Computed values

| crystal | space group | system | method | remark | result |
|---|---|---|---|---|---|
| Na2Ba2UO2S4 | P-1 | P substituting for O, 1 in 6 | DFT-PBEsol | - | M_tot per cell 1 μ_B |
| SrSiAs2 | I-42d | (110) surface, 12.6 Å film | PBEsol+D3(BJ) | - | ionization potential (IP) 4.10 eV |
| rhombohedral Rb3BiF6 | R3 | neutral O interstitial (O_i), 30-site supercell | AK13 | - | M_tot per cell 1.999 μ_B; maximum local spin moment 1.008 μ_B |
| tetragonal Ga4AlP4As | I-4m2 | - | HSE12 | doubtful | effective mass of electrons 0.36 mₑ |
| monoclinic Rb19BaCu4Sb8 | Cm | - | DFT-r2SCAN | doubtful: the moment doesn't fit the electron count, so bands are partly filled on this k-mesh | maximum local spin moment 0.045 μ_B |
| trigonal IrGe4 | P3121 | Mg atom occupying a Ge lattice site (Mg_Ge) (site 2 of 3), substitution level 1/24 | GAM | - | electronic density of states near the Fermi level (within about 0.4 eV) 0.277 states/eV per atom |
| orthorhombic LiLa2O3H | Immm | (010) face, film thickness 5.6 Å | N12-SX | - | calculated Eg 2.60 eV |
| tetragonal ScPd4Au3 | I4/mmm | (100) face, film thickness 6.1 Å | HISS | doubtful: it includes the strain energy of another functional's geometry | specific surface energy 1.37 J/m2 |
| rhombohedral Zr2InN | R-3m | - | DFT-r2SCAN | - | V/N 17.5 Å³ per atom |
| orthorhombic YPt2Ge | Pnma | (001) face, film thickness 8.3 Å | DFT-PBEsol | doubtful | electronic density of states near the Fermi level (within about 0.2 eV) 0.405 states/eV per atom |
| tetragonal Cd2Hg2ZnTe5 | I-4m2 | (100) face, film thickness 6.8 Å | DFT-HSE06 | - | ionization potential (IP) 5.38 eV |
| LaCuO3 | P21/c | (001) surface, 12.5 Å film | DFT-r2SCAN | - | calculated min. direct gap 1.267 eV |
| monoclinic Ba3Ga2Si4 | C2/m | - | PET-OMat-S (machine-learned potential) | - | formation energy per atom -0.41 eV atom⁻¹ |
| tetragonal PtPd4Cu4 | I4/mmm | (001) face, film thickness 3.7 Å | HSEsol | - | vacuum work function 4.89 eV |
| orthorhombic ordered Hg0.5Zn0.5Se | Pmn21 | neutral Se-site vacancy (V_Se) (next to 3 Hg and 1 Zn), 32-atom supercell, elemental reference states | DFT (LDA) | doubtful: it includes the strain energy of another functional's geometry | formation energy 1.94 eV |
| Ta4GaTe4Se4 | F-43m | Ge substituting for Ga, 1 in 4 | BEEF-vdW | doubtful: it includes the strain energy of another functional's geometry | substitution energy E_sub 1.12 eV |
| monoclinic Pt3SSe2Te3 | Cm | 2D form, layer number N = 1 | PET-MAD-S 1.6 (machine-learned potential) | doubtful: it includes the strain energy of another functional's geometry | formation energy per atom -0.37 eV atom⁻¹ |
| Ta3W2Fe | P4/mmm | neutral Fe vacancy, 24-atom cell | r²SCAN+rVV10 | - | electronic density of states near the Fermi level (within about 0.4 eV) 0.683 states/eV per atom; spin polarization P close to the Fermi level 7.69 %; M_tot per cell 1.623 μ_B; maximum local spin moment 1.761 μ_B |
| orthorhombic Ca2RhPt3Si4 | C222 | Hf atom occupying a Ca lattice site (Hf_Ca), substitution level 1/6 | AM05 | - | electronic density of states near the Fermi level (within about 0.4 eV) 0.405 states/eV per atom |
| orthorhombic Rh2Ge | Pnma | (100) face, film thickness 8.1 Å | r²SCAN+SOC | - | vacuum work function 4.53 eV |
| 1T-silicon ditelluride | P-3m1 | Cu atom occupying a Si lattice site (Cu_Si), substitution level 1/9 | PBEsol+DMFT | - | maximum PM-phase persistent d-shell moment 0.017 μ_B; largest equal-time local magnetic moment of any d shell 0.401 μ_B |
| MgPd3Cu2 | - | (10-10) thin film, thickness ≈ 7 Å, indexed as {211} in the underlying cubic cell | mBEEF | doubtful | vacuum work function 4.66 eV |
| rhombohedral HfSeH2 | R-3m | 2D form, layer number N = 1 | rev-vdW-DF2 | doubtful: it includes the strain energy of another functional's geometry | formation energy per atom -0.76 eV atom⁻¹ |
| AuCu2 | I4/mmm | - | MACE-MPA-0 (machine-learned potential) | - | V/N 14.1 Å³ per atom |